ordered PdGe0.5Si0.5 in Pmm2; DFT-PBE; volume 16.9 Å³ per atom